Simulation summary

DFT-PBEsol gives a Ta dopant on a Nb site (site 2 of 4) in NbGeC₂ [#156] (8.33% Ta doping) a near-Fermi-level density of states (DOS, window half-width ≈ 0.4 eV) of 0.326 states/eV per atom. hybrid DFT (HSE06) predicts that a Ca dopant on an Y site (16-fold site) in Y₃Ru₃Ga₈ [#12] (1 out of 6) has a near-Fermi-level density of states (DOS, window half-width ≈ 0.4 eV) of 0.378 states/eV per atom. r2SCAN+rVV10 predicts that RuPdPtO6 [P312] has a near-Fermi-level density of states (DOS, window half-width ≈ 0.4 eV) of 0.331 states/eV per atom, an electron spin polarization in an energy window around E_F of -94.28 %, a highest spin moment of any atom of 1.248 Bohr magnetons and a formation energy referenced to the P3̄1m phases of RuPd₂O₆ and RuPt₂O₆ of -2.858 meV atom⁻¹. DFT (r2SCAN) predicts that MgSc₄Cu₅ [#123] has a near-Fermi-level density of states (DOS, window half-width ≈ 0.4 eV) of 0.649 states/eV per atom.